Calculated properties

formula & space group & method & abs(E$_v$↑ − E$_v$↓) [eV] \\
\hline
Cu2CdGeTe3S & Cm & a calculation of effective masses (r2SCAN on HSE06's structure, without spin-orbit coupling) & 0.00 \\